formula	space group	case	theory	result
CdSiPBi	I2₁2₁2₁, No. 24	-1.2% axial strain in the [010] direction	r²SCAN	longest distance from Cd to its first shell of neighbours 2.846 Å; mean transverse strain 0.441 %
Cu₂CdSiSSe₃	Cm, No. 8	-0.8% axial strain in the [100] direction	HSE	longest distance from Cd to its first shell of neighbours 2.660 Å; mean transverse strain 0.255 %
CuCdAlS3	Cm	+1% biaxial strain in the (001) plane	HSE	longest distance from Cd to its first shell of neighbours 2.593 Å; strain normal to the (001) plane -1.091 %
CdBe₄S₂Se₃	Imm2, No. 44	-1.5% axial strain in the [010] direction	r²SCAN	longest distance from Cd to its first shell of neighbours 2.599 Å; mean transverse strain 0.326 %
CdHg₄Se₃Te₂	Imm2, No. 44	biaxially strained by +0.8% in the (001) plane	r²SCAN	longest distance from Cd to its first shell of neighbours 2.820 Å; strain normal to the (001) plane -1.240 %
CdSbP	C2, No. 5	+1.5% axial strain in the [100] direction	HSE	longest distance from Cd to its first shell of neighbours 2.954 Å; mean transverse strain -0.479 %
ZnCdSn₂P₃As	P1, No. 1	biaxially strained by +2% in the (001) plane	HSE	longest distance from Cd to its first shell of neighbours 2.658 Å; strain normal to the (001) plane -2.081 %
PbCd3S4	Cm	+3% biaxial strain in the (100) plane	HSE	longest distance from Cd to its first shell of neighbours 2.650 Å
CdHgSTe	Pmm2, No. 25	-	r²SCAN	longest distance from Cd to its first shell of neighbours 2.814 Å
Cu₂CdSiS₂Se₂	Fmm2, No. 42	-	HSE	longest distance from Cd to its first shell of neighbours 2.631 Å
CdZn₇Se₂Te₆	Pmm2, No. 25	biaxially strained by -1.6% in the (010) plane	r²SCAN	longest distance from Cd to its first shell of neighbours 2.769 Å; strain normal to the (010) plane 1.239 %
Cd₂MnI₅Cl	Cm, No. 8	-1.5% axial strain in the [100] direction	r²SCAN+rVV10	longest distance from Cd to its first shell of neighbours 3.027 Å; mean transverse strain 0.449 %